Calculated properties

## Cu in Fm-3m, #225, Pt substituting for Cu at the (111) coherent twin boundary
RPBE on r2SCAN geometries results
remark: not checked against measurements
ΔE_seg (site adjacent to the fault plane, nearest position, negative = segregation favored): 0.005 eV
ΔE_seg (most favorable site near the fault, negative = segregation favored): -0.003 eV

## GaN in P6_3mc, #186, Mg_Ga at the (0001) I2 stacking fault, defect charge of -1
HSE06 on r2SCAN geometries results
remark: not checked against measurements
dopant segregation energy at the site closest to the fault plane, taken from the side of the polar fault with the lower dopant energy, negative values meaning segregation is favored: 0.138 eV
minimum segregation energy over sites near the planar fault, for the side of the polar fault on which the defect has the lower energy, negative if bound to the fault: 0.049 eV

## Ge in Fd-3m, #227, P substituting for Ge at the (111) coherent twin boundary, defect charge of +1
PBEsol on rescaled r2SCAN geometries (VASP) results
remark: not checked against measurements
ΔE_seg (site adjacent to the fault plane, nearest position, negative = segregation favored): -0.024 eV
ΔE_seg (most favorable site near the fault, negative = segregation favored): -0.025 eV

## Ag in Fm-3m, #225, Co substituting for Ag at the (111) coherent twin boundary
r2SCAN results
remark: not checked against measurements; an electronic state is unsure
ΔE_seg (site adjacent to the fault plane, nearest position, negative = segregation favored): 0.080 eV
ΔE_seg (most favorable site near the fault, negative = segregation favored): 0.005 eV